Computed values

| Compound | Symmetry | System | Functional | Remark | Result |
|---|---|---|---|---|---|
| SnSiO<sub>4</sub> | I-4 | - | PBE+D3(BJ) | - | mean electron mass 0.61 electron masses |
| WTiSe<sub>3</sub>Te | - | nanosheet | GGA-PBEsol | - | density of states within about 0.2 eV of the Fermi level 0.565 states/eV per atom |
| Li<sub>3</sub>CuO<sub>3</sub> | P4<sub>2</sub>/mnm | - | GGA-PBE | - | energy of formation -1.51 eV per atom |
| ZrPtS<sub>4</sub> | P2/m | - | PBE+D3(BJ) | - | lowest optical phonon at the zone centre (negative if imaginary) -119.2 cm⁻¹ |
| Ti<sub>2</sub>MgS<sub>4</sub> | Fd-3m | 9 GPa | GFN1-xTB (tight binding) | - | volume 16.7 Å³ per atom |
| AsP | - | sheet, -1.5% biaxial strain in its plane | PBE+D3 | - | electron affinity 3.99 eV |
| SiSn | Pm-3m | - | GGA-PBEsol | doubtful: it includes the strain energy of another functional's geometry | energy relative to the R3m structure 230.2 meV/atom |
| MoPt | Pm-3m | - | GGA-PBE | - | volume 16.0 Å³ per atom |
| TiSi<sub>3</sub>C<sub>4</sub> | P3m1 | - | SevenNet-0 (machine-learned potential) | - | elastic constant C44 65.35 GPa |
| MgSnAs2 | R3m | +3% uniaxial strain along [0001] | GGA-PBE | - | lattice constant a 4.318 Å; lattice constant c 21.70 Å; density 4.164 g/cm³; mean distance to the nearest neighbour 2.621 Å; shortest distance from Sn to its first shell of neighbours 2.586 Å; longest distance from Sn to its first shell of neighbours 2.758 Å |
| Ta2Nb2AsP3 | Pmm2 | +1.2% uniaxial strain along [100] | r²SCAN | doubtful: the k-mesh, or the interpolation on it, may be too coarse | density of states within about 0.2 eV of the Fermi level 0.105 states/eV per atom |
| AlIn<sub>2</sub>N<sub>3</sub> | Cc | - | r²SCAN | - | volume 13.6 Å³ per atom |